Calculations on the etch step (*O)3SiF + HCl(g) + H2O(g) → (*O)2SiClF + *OH + H2O(g) (HCl breaking the Si-O back bond, with H2O as the proton's relay) on α-cristobalite SiO2(101) with 4.9 single silanols per nm² (1.63 nm² cell) with transition-state theory on RPBE//r2SCAN+rVV10 (remark: r2SCAN+rVV10 missed its lab check on barriers; a higher saddle may lie on the way; a proton is already shared or passed in the adsorbed state; this method's largest rise lies between other states) yield a log10 of the rate constant of crossing the barrier in s⁻¹ (from the adsorbed state, 25 °C) of -18.5 and a log10 of the rate constant of crossing the barrier in s⁻¹ (from the adsorbed state, 250 °C) of -4.6.
Calculations on a Ga atom (neighbours O at 1.80, 1.85, 1.88 and 1.90 Å; nearest metal Ga at 3.18 Å) in amorphous indium gallium zinc oxide with an atomic ratio of In:Ga:Zn = 2:3:1 (sample 5, generated by quenching, no defect introduced) with DFT-r2SCAN (remark: not checked against measurements; a learned potential made the glass) yield an initial-state Ga 1s binding-energy shift (relative to its element's mean in the defect-free film) of -0.20 eV.
Calculations on an extra B atom in amorphous Ta36Si14N50 (mean over cells, without zero-point energy) with PBEsol on rescaled r2SCAN geometries (remark: not checked against measurements; the glass itself settled at a saddle, which makes this unsure; for H in metallic glasses such barriers are mostly above the measured ones; a learned potential made the glass) yield an activation energy of permeation (per atom, from α-rhombohedral B) of 1.98 eV.
With RPBE//rev-vdW-DF2, we obtain for the decomposition of adsorbed TiBr4 to adsorbed TiBr3 and adsorbed Br on aluminum-terminated Al3Ti(110) with 17.1 preadsorbed aluminum atoms per square nanometer (surface cell area 1.4 nm²) (remark: DFT didn't follow the whole path; the reactant is unbound in this method, so this means little) an activation barrier from the adsorbed reactant of 0.18 eV.
Calculations on an O vacancy near the interface of orthorhombic HfO2(100) on amorphous SiO2 (1.9 Å into the amorphous SiO2 from interface 1, total charge +1, reaction: Si-H-Si → Si-Si + H on a nearby anion) with DFT-r2SCAN (remark: one path at one site in one model; not checked against measurements) yield a forward barrier of 1.50 eV, a reverse barrier of 3.32 eV and a reaction energy (final less initial state) of -1.81 eV.
Calculations on a Sc–Ga defect pair (ScMg–GaMg) in B1 MgO (charge +1, spin 1/2, about C2v symmetry, nucleus: Sc with 6 O at 2.09 to 2.12 Å, part of the defect, 3.07 Å from the atom with the most spin) with DD-PBE0 on HSE06 geometries (remark: transition-metal guests' couplings missed their lab check; this charge is never the stable one) yield an isotropic ⁴⁵Sc hyperfine coupling a of 3.70 MHz and an axial ⁴⁵Sc hyperfine coupling b (A∥ = a + 2b) of 0.56 MHz.
Calculations on the aqueous cleavage of the Si-O bond of Si(CF3)(OH)2-OSiH3 (a cluster model of a low-k film or a silane's monolayer) by OH⁻ (3 further explicit waters, etchant at 1 mol/L, associative path) with ωB97M-V/C-PCM//B3LYP-D4 (remark: this method missed its lab check) yield a Gibbs energy barrier at 25 °C (largest rise from the reactants or any minimum reached first) of 43.3 kJ/mol and a log10 of the Eyring rate per bond in s⁻¹ (25 °C, 1 mol/L of etchant) of 5.2.
Calculations on Se-site Cl (ClSe) in paraguanajuatite (Bi2Se3) (6c Wyckoff site, 3 Bi neighbors at an average of 2.85 Å, chemical potentials referenced to the elemental phases (Δμi = 0)) with r2SCAN+rVV10 with HSE06 band edges (remark: not checked against measurements) yield a formation energy with Fermi level in mid gap of -0.99 eV and a most stable charge with Fermi level in mid gap of 1 e.
Calculations on the second transition state in the aqueous oxidation of the Si-Si bond of SiF3-SiH2CH3 (a cluster model of carbon-doped silicon) by HO2⁻ (3 further explicit waters, etchant at 1 mol/L, multistep oxidation; at this point: Si-O forms, Si-Si breaks and O-O breaks) with ωB97M-V/SMD//B3LYP-D4 yield a Si-Si Wiberg bond order (bond to the leaving group) of 0.66, an intrinsic atomic orbital charge on the central Si of 1.73 e and an intrinsic atomic orbital charge on the leaving Si of 0.55 e.
Calculations on subsurface interstitial P under the Cu(100) surface (1.7 P atoms/nm², most stable site 2.15 to 4.3 Å deep) with rev-vdW-DF2 yield a height of P above the clean surface's top atoms of -3.89 Å, a distance from P to the nearest Cu of 2.09 Å and a Bader charge of P of -0.30 e.
Calculations on CH3OH adsorbed on Rh(211) already carrying 2.8 CH2CHCH2 adsorbates per square nanometre (surface cell area 1.07 nm²) with rev-vdW-DF2 (remark: this method missed its lab check on clean surfaces) yield an adsorption energy (negative if bound) of -0.62 eV and a change in adsorption energy from the clean surface (positive if weaker) of 0.20 eV.
With CCSD(T)//ωB97X-D3(BJ), we obtain for the gas-phase dissociative ionization e⁻ + SbCl3(thf) → SbCl3 + THF⁺ + 2 e⁻ (thf: tetrahydrofuran) (remark: not checked against measurements) a thermochemical threshold energy at 0 K of 9.86 eV.
Calculations on Ta diffusion along the coincidence interface of Ru(0001) with Ta-terminated WC-type TaN(0001) (16:13 surface unit cells, twist angle 13.9°, in-plane strain in TaN of 2.2% and 2.2%) with DFT-r2SCAN (remark: this method missed its lab check; an idealized interface; metastable, as the host can rebuild around the defect) yield a migration barrier of the pair of substitutional Ta and a vacancy on Ru sites (along [2-1-10]) of 2.54 eV and a migration barrier of the pair of substitutional Ta and a vacancy on Ru sites (along [01-10]) of 2.54 eV.
With LAK ΔSCF on r2SCAN geometries, we obtain for a Ga atom (with a share of the trapped electrons; neighbours O at 1.87, 1.90 and 1.91 Å; nearest metal Ga at 2.65 Å; 1.56 Å from the defect) at an O vacancy (charge 0; the missing O was bonded to 3 Ga; nearest metals Ga at 1.5 Å, Ga at 1.6 Å, Ga at 2.2 Å, Ga at 3.1 Å and Zn at 3.5 Å) in a-Ga-Zn-O (cation ratio Ga:Zn = 5:1) (remark: not checked against measurements; a learned potential made the glass) a core-level Ga 2p binding-energy shift (relative to its element's mean in the defect-free film) of -1.02 eV.
With HSE06 on r2SCAN geometries, we obtain for an O atom (bonded to 2 Ga and 1 Zn; 3.62 Å from the defect) at interstitial H (charge -1; as H on metal; nearest metals Zn at 1.6 Å, Zn at 1.8 Å, Ga at 3.1 Å, Ga at 3.2 Å and Zn at 3.3 Å) in a-Ga-Zn-O (cation ratio Ga:Zn = 1:1) (remark: such values missed their lab check; a learned potential made the glass; usually not the lowest form at this charge) a quadrupole coupling C_Q of ¹⁷O of 5.35 MHz.
With DFT-r2SCAN, we obtain for P in an interstitial position (P_i) in RhAl in Pm-3m (1 bar P2 atmosphere, in the absence of compound formation) (remark: not checked against measurements; the small cell strains the interstitial, raising its energy) a log10 of the solubility in P atoms per host atom (100 °C) of -71.1, a log10 of the solubility in P atoms per host atom (400 °C) of -41.3 and a log10 of the solubility in P atoms per host atom (800 °C) of -27.4.
With rev-vdW-DF2, we obtain for SiH2I adsorbed on Si-terminated CoSi2(111) precovered with 3.4 (EtCp) per nm² (1.49 nm² cell) (remark: this method missed its lab check on clean surfaces; the layer rearranges into a higher form than its reference, and a lower one may exist; the layer has a lower arrangement that the search missed) a formation energy (against SiH4(g), HI(g) and H2(g)) of -1.37 eV.
Calculations on a vacancy–Zn defect pair (VN–ZnAl) in wurtzite AlN in P63mc (charge +1, spin 1/2, about Cs symmetry, nucleus: Al with 4 N at 1.84 to 1.90 Å, 3.14 Å from the atom with the most spin) with DFT-HSE06 (remark: the isotropic part lacks core polarization) yield an isotropic ²⁷Al hyperfine coupling a of 7.94 MHz and an axial ²⁷Al hyperfine coupling b (A∥ = a + 2b) of 0.37 MHz.
Calculations on the gas-phase ligand-exchange reaction Si(CH2CH3)3(CH3) + Zn(C2H5)2 → Si(CH2CH3)4 + Zn(C2H5)(CH3) with r2SCAN-D4//ωB97X-D3(BJ) (remark: not checked against measurements) yield a reaction enthalpy at 298 K of -8.9 kJ/mol.
With DFT-HSE06, we obtain for a Si–Al defect pair (SiHf–AlZr) in HfZrO4 in Pc (polar orthorhombic phase, Hf and Zr in alternate (001) planes, charge 0, spin 1/2, about C1 symmetry, nucleus: Al with 6 O at 1.91 to 2.12 Å, part of the defect, 4.34 Å from the atom with the most spin) (remark: a lower, rearranged state exists; the isotropic part lacks core polarization) a principal ²⁷Al hyperfine value (smallest in size) of 0.24 MHz, a principal ²⁷Al hyperfine value (middle in size) of -0.41 MHz and a principal ²⁷Al hyperfine value (largest in size) of -0.42 MHz.
Calculations on an isolated slab with 2 metal-atom layers built from bulk non-polar Pbcn HfO2 in the (111) orientation (indexing cell: 4.9 × 5.7 × 5.2 Å, adsorbates: none) with HSE06 on r2SCAN+rVV10 geometries (remark: not checked against measurements; it may have no barrier to the lower form; only metastable) yield a surface energy (mean of both faces) of 1.33 J/m2, an energy relative to the bulk monoclinic (P21/c) phase of 1063.3 meV per cation and a magnitude of the difference between its faces' vacuum levels of 0.00 eV.
With TASK on r2SCAN geometries, we obtain for 4H-SiC (P63mc) with Te on 0.781% of the C sites (3.8×10²⁰ cm⁻³) (periodic array of neutral dopants, site beside 4 Si (hexagonal), at the undoped r2SCAN lattice, site symmetry m, no spin-orbit coupling) (remark: not checked against measurements; another form is close in energy, and other methods may prefer it) a shift on doping of the lowest level into which the valence band edge splits of -0.085 eV, a spectral weight of the lowest level into which the valence band edge splits of 28 %, a shift on doping of the second-lowest level into which the valence band edge splits of 0.053 eV, a spectral weight of the second-lowest level into which the valence band edge splits of 41 %, a shift on doping of the third-lowest level into which the valence band edge splits of 0.273 eV and a spectral weight of the third-lowest level into which the valence band edge splits of 16 %.
With r2SCAN with semicore states, we obtain for an O atom (bonded to 2 In, 1 Ga and 1 Zn at 1.90 to 2.28 Å) in amorphous indium gallium zinc oxide with an atomic ratio of In:Ga:Zn = 3:1:1 (sample 6, generated by quenching, no defect introduced) (remark: such values missed their lab check; a learned potential made the glass; the sign means little, as η is near 1) a quadrupole coupling C_Q of ¹⁷O of 1.94 MHz.
With LAK with a full core hole on r2SCAN geometries, we obtain for an O atom (neighbours Ga at 1.85 Å (which has 4 O), Ga at 1.88 Å (5 O), Ga at 2.01 Å (5 O)) in Ga2O3 in the amorphous state (quenched, defect-free, sample ID 8, 1 eV broadening applied, energy calibrant: measured ZnO peak) (remark: not checked against measurements; a learned potential made the glass) a peak cross-section of the O K-edge absorption (1st of 4 peaks) of 1.46 Mb, a peak cross-section of the O K-edge absorption (2nd of 4 peaks) of 0.70 Mb, a peak cross-section of the O K-edge absorption (3rd of 4 peaks) of 0.74 Mb and a peak cross-section of the O K-edge absorption (4th of 4 peaks) of 0.33 Mb.
Calculations on antipolar Pbca-ZrO2 with 12.5% of the host cations replaced by scandium and 3.12% of the oxygen sites left vacant to compensate (on a (001) polar-phase template at +2% epitaxial strain, in its own energetically favored orientation, one Zr28Sc4O62 quasirandom configuration) with r2SCAN+rVV10 yield an effective coordination number of Sc of 6.3, a mean bond length of Sc of 2.155 Å, an effective coordination number of Zr of 6.6, a mean bond length of Zr of 2.149 Å, an effective coordination number of O of 3.4 and a mean bond length of O of 2.149 Å.
With HSE06 on r2SCAN geometries, we obtain for F-43m AlSb containing 5.4×10²⁰ cm⁻³ of Be_Al defects (3.12% of Al sites) (ordered doping with neutral centers, lattice parameters constrained to undoped r2SCAN+rVV10 values, excluding spin-orbit coupling) (remark: not checked against measurements) a shift of the valence band edge on doping (aligned at the host's cores) of 0.089 eV, a spectral weight kept by the valence band edge of 99 %, a share of the valence band edge on Be of 0.6 %, a shift of the conduction band edge on doping (aligned at the host's cores) of 0.054 eV, a spectral weight kept by the conduction band edge of 100 % and a share of the conduction band edge on Be of 0.6 %.
Calculations on an Ru atom replacing Si at the coincident-lattice interface between tetragonal WSi2(110) and the Si-terminated (111) face of 3C-SiC (one solute per 0.71 nm² of interface, lattice-matched at 4:9 surface cells with a 0.2° twist, mismatch strain of -1.7% and -2.5% taken up by SiC) with RPBE (remark: the same calculation in r2SCAN missed its lab check; an idealized interface, with no sites tried inside the SiC) yield a Rice-Wang change in the work of separation per solute atom (negative if embrittling) (solute on the WSi2 fracture surface) of -0.43 eV.
With r2SCAN ΔSCF on r2SCAN+rVV10 geometries, we obtain for an O atom (bonded to C; one of 5 alike) of intact adsorbed Mo(CO)6 on pristine Cu2O (111) facet (at a coverage of 0.81/nm²) (remark: not checked against measurements; another termination may be more stable; the surface is metastable, as it has a lower form; partly dissociated, with a bond stretched by over 18%; includes a rearrangement of the slab; a bond of the surface opens; less sure, as electrons probably drifted into a level that the hole pulls down) a core-level O 1s binding-energy shift (relative to O bonded to C in gaseous hexacarbonylmolybdenum) of -1.44 eV and a final-state (screening) part of the O 1s shift (relative to O bonded to C in gaseous hexacarbonylmolybdenum) of -1.66 eV.
With DD-r2SCAN, we obtain for La-site Cr (CrLa) in hexagonal La2O3 (total magnetic moment 4 μB for q = -1 and 5 μB for q = -2, metastable configuration at q = -1) (remark: one charge is never the lowest (negative U); the spin is unsure; the host also self-traps holes; such values missed their lab check) a vertical emission energy if radiative (hole capture at charge -2) of 3.42 eV and a vertical photoionization energy (hole release from charge -1) of 5.95 eV.
With DFT-HSE06, we obtain for Ca on Ba's site in tetragonal BaTiO3 in P4mm (remark: the perfect host is probably unstable at 0 K) a lowest stable charge of 0.00 e.
With DFT-HSE06, we obtain for N on C's site with added H near the interface of nitrided SiO2 on the polar faces of 4H-SiC (3.8 Å into the 4H-SiC from interface 1 (4H-SiC Si face (0001), SiO2 nitrided)) (remark: one site in one model; not checked against measurements) a binding energy (positive if bound) relative to a free H atom (charge 0 before and after) of 2.32 eV, a binding energy (positive if bound) relative to a free H atom (Fermi level at mid-gap of 4H-SiC) of 0.50 eV and a binding energy (positive if bound) relative to a free H atom (Fermi level at the CBM of 4H-SiC) of 2.07 eV.
Calculations on the band of the antisymmetric C-H stretch of CH3 bonded to N (the higher in wavenumber of 2 such; one mode per cell) at the reacting site after the step SiMe3(NMe2) → SiMe3* + NMe2* on clean monoclinic ZrO2(-111) surface (cell area 1.3 nm²) with DFT-PBEsol (remark: not checked against measurements; the product may have lower forms; rough, from few k-points) yield an infrared intensity (per cell, summed over both in-plane directions) of 31 km/mol.